First-principles data

r²SCAN (VASP) run on gallium monophosphide (space group F-43m), Li interstitial at the (111) intrinsic stacking fault, charge state +1 finished: Bader charge of Li (on the lowest site in the fault) = 0.9 e, shortest Li-P distance (on the lowest site in the fault) = 2.517 Å, Bader charge of Li (far from the fault) = 0.9 e, shortest Li-P distance (far from the fault) = 2.397 Å
r²SCAN+rVV10 run on one Li atom on a substrate-free 1H-MoS2 single layer with an isolated S vacancy in the upper atomic plane of S, in its adsorbed configuration, reached from the upper face finished: Bader charge of Li = 0.91 e, Hirshfeld moment of Li = 0.01 μB, net spin moment = 1 μB, shortest Li-S distance = 2.61 Å, shortest Li-Mo distance = 2.94 Å
r2SCAN run on an extra Li atom in amorphous SiO2, charge +1, mean over cells (remark: a learned potential made the glass) finished: Bader charge of Li (at the transition state of migration) = 0.93 e, net spin moment (at the transition state of migration) = 0 μB, distance from Li to its nearest atom (at the transition state of migration) = 1.98 Å, strain energy of the glass (at the transition state of migration) = 0.60 eV